| compound | space group | case | method | remark | result |
|---|---|---|---|---|---|
| F_Mo defect 1.2 Å beneath the Si-terminated hexagonal MoSi₂(101̄1) surface | - | F relaxes off the site | r²SCAN+rVV10 on rescaled rev-vdW-DF2 geometries | the same calculation in rev-vdW-DF2 missed its lab check on pure metals; metastable, as the impurity lies lower away from the site | incorporation energy of F in place of Mo (F supplied by gaseous HF minus ½ H₂, displaced atom going to crystalline Mo) 1.61 eV; segregation energy E_seg with respect to the same type of site at a depth of 4.6 Å (negative if this site is favoured) -2.22 eV |
| h-boron nitride | P6₃/mmc | Li_B | DD-RSH-CAM | - | q_max (stable charge states) 0.00 e; lower limit of the stable charge states -2 e |
| amorphous phase of InGaZnO₄ (3 K/ps quench) | - | O atom (neighbours Zn at 1.99 Å (which has 4 O), Zn at 2.00 Å (4 O), Ga at 2.06 Å (5 O), In at 2.25 Å (5 O); 2.3 Å from the defect) at an O vacancy (charge +2; the missing O was bonded to 1 In, 1 Ga and 2 Zn; nearest metals Zn at 1.8 Å, Zn at 1.8 Å, Ga at 2.7 Å, In at 3.0 Å and Zn at 3.0 Å), 1 eV broadening, energy scale calibrated to ZnO's measured peak | r²SCAN with a full core hole | not checked against measurements; a learned potential made the glass; includes a lasting rearrangement of the glass | peak absorption cross section at the oxygen K edge (1st peak out of 3) 1.14 Mb; oxygen K-edge photoabsorption cross section at peak 2 of 3 0.97 Mb; peak absorption cross section σ_peak at the oxygen K edge (3rd peak out of 3) 0.51 Mb |
| reaction HCl* → Cl* + H* on Si-terminated C54-TiSi2(111) precovered with 7.3 Cl per nm² | - | 1.36 nm² cell | RPBE//rev-vdW-DF2 | the layer has a lower arrangement that the search missed; the surface itself rearranges; counts from the reactant's rearranged layer; the top may be too high, as its layer is in a higher form than the reactant's; may include a further rebuilding of the surface | E_TS relative to the gas-phase reactant 0.38 eV; E_TS(covered) − E_TS(clean), both relative to the gas phase 0.14 eV |
| H/Si(110) (H-capped everywhere but the reacting site) | - | band of the scissor of SiH2 bonded to two Si (one mode per cell) at the reacting site before the step Si2H5* → SiH* + SiH4(g) (at two bonded surface atoms (Si-Si2H5 and Si-H)), 1.3 nm² cell | GGA-PBEsol | not checked against measurements; rough, from few k-points | IR intensity per cell summed over both in-plane directions 81 km/mol |
| the aqueous cleavage of the Si-O bond of SiF3-OSiF3 (a cluster model of SiO2) by HF2⁻ | - | 3 further explicit waters, etchant at 1 mol/L, associative path | LC-ωPBE-D3(BJ)/SMD//B3LYP-D4 | this method missed its lab check | Gibbs energy of the fourth transition state relative to the separated reactants (Si-F forms and H transfer, 25 °C) -22.4 kJ/mol; free energy of the adduct INT4 relative to the isolated reactants at 25 °C -55.0 kJ mol⁻¹; Gibbs energy of the fifth transition state relative to the separated reactants (Si-O breaks and H transfer, 25 °C) -36.5 kJ/mol; Gibbs free energy of the product complex relative to the separated reactants at 25 °C -63.0 kJ mol⁻¹ |
| amorphous SiO₂ with 4.1 OH per 100 Å² of surface | - | reaction O-H* + MoF6 → O-MoF5* + HF at a full inhibitor layer of acetic acid (bound by AcOH + OH* → C2H3O2* + H2O; 3.4 per nm²), less one molecule per cell,, 1.45 nm² cell | rev-vdW-DF2//r²SCAN+rVV10 | not checked against measurements; one patch of a glass that a learned potential made; the slab has a lower form | E_TS − E(separated reactants) 0.62 eV; activation barrier from the adsorbed state 0.71 eV; final-state energy with products adsorbed, relative to reactants at infinite separation -0.41 eV; overall reaction energy, separated reactants to separated products -0.01 eV |
| molybdenum | Im3̄m | free-standing (110) slab, 1.78 nm thick,, 8 atomic layers | PBEsol + non-self-consistent spin-orbit coupling on rescaled r²SCAN geometries | - | electronic density of states at the Fermi energy, N(E_F) 0.708 states/(eV atom) |
| fcc Ir | Fm-3m | averaged over orientations, single crystal with fully diffuse surfaces | r²SCAN + spin-orbit coupling + a Boltzmann size-effect model | - | thin-film resistivity at 295 K and 5 nm thickness 9.11 micro-ohm cm; thin-film resistivity at 295 K and 10 nm thickness 7.21 micro-ohm cm; thin-film resistivity at 295 K and 20 nm thickness 6.22 micro-ohm cm; thin-film resistivity at 295 K and 50 nm thickness 5.66 micro-ohm cm |
| reaction Ru(PF₃)₃⁺(g) → Ru(PF₃)₂⁺(g) + PF₃(g) | - | - | ωB97M-V//ωB97X-D3(BJ) | not checked against measurements | dissociation energy at 0 K 1.43 eV |
| gas-phase reaction Te(nPr)Cl → TeCl + nPr | - | - | a collision-limit estimate on PBE0-D3(BJ) | not checked against measurements; spin-orbit coupling is treated only roughly | upper limit of log10 k∞ (k∞ in s⁻¹) at 200 °C -4.9; upper limit of log10 k∞ (k∞ in s⁻¹) at 300 °C -0.8; upper limit of log10 k∞ (k∞ in s⁻¹) at 400 °C 2.1 |
| hcp-Ru STGB (112̄4)[11̄00] with S solute | - | one solute atom per 0.65 nm² | GGA-PBEsol | the same calculation in r2SCAN missed its lab check | E_seg at the most favorable segregation site, relative to a substitutional site in bulk Ru (negative if bound) -2.51 eV |
| gaseous BClI2 | - | name: chlorodiiodoborane | ωB97M-V//ωB97X-D3(BJ) | - | vertical ionization potential 9.56 eV |
| gaseous MoF4Cl | - | name: chlorotetrafluoromolybdenum | binary-encounter-Bethe (BEB) theory on Hartree-Fock orbitals with an ωB97M-V threshold | not checked against measurements; Hartree-Fock's electronic state may differ from DFT's | total cross section for ionization by electron impact at 100 eV 9.57 Å²; total cross section for ionization by electron impact at 200 eV 8.67 Å²; total cross section for ionization by electron impact at 500 eV 5.67 Å²; total cross section for ionization by electron impact at 1000 eV 3.60 Å² |
| scission of surface-bound CH₂C into surface-bound CH₂ and a carbon adatom on the Co/Si termination of CoSi(100) | - | - | harmonic transition-state theory on r²SCAN+rVV10//rev-vdW-DF2 | the same calculation in rev-vdW-DF2 missed its lab check on barriers; the surface itself rearranges; the slab's lower magnetic state isn't used | log10 of the backward rate constant in site⁻¹ s⁻¹ at 300 °C and unit coverages 5.8 |
| gaseous PCl2(NCO) | - | name: dichloro(isocyanato)phosphine | binary-encounter-Bethe (BEB) theory on Hartree-Fock orbitals with an ωB97M-V threshold | not checked against measurements | rate coefficient for ionization by electron impact (Maxwell–Boltzmann distribution, k_BT_e = 2 eV) 1.9e-16 m³/s; rate coefficient for ionization by electron impact (Maxwell–Boltzmann distribution, k_BT_e = 3 eV) 1.8e-15 m³/s; rate coefficient for ionization by electron impact (Maxwell–Boltzmann distribution, k_BT_e = 5 eV) 1.3e-14 m³/s; rate coefficient for ionization by electron impact (Maxwell–Boltzmann distribution, k_BT_e = 10 eV) 7.7e-14 m³/s |